With rev-vdW-DF2, we obtain for Ir(EtCp)(chd) adsorbed on Ir(211) (chd: 1,3-cyclohexadiene) a shortest iridium-iridium bond from adsorbate to surface of 2.62 angstrom, a shortest C–Ir bond length between adsorbate and surface of 2.11 angstrom, a maximum C–C bond distance in the adsorbate of 1.53 angstrom, a maximum Ir-C bond length within the adsorbate of 2.29 angstrom and a carbon–hydrogen bond length in the adsorbate of 1.14 angstrom.